We ran r2SCAN+rVV10 on AlH2SI3 [P21] and found that its elastic shear modulus is 5 GPa and its Young's modulus is 12 GPa.
We ran DFT-r2SCAN on a Zr<sub>2</sub>BiO<sub>2</sub>(1 0 3) slab [I4/mmm] and found that its vacuum work function is 3.5 eV.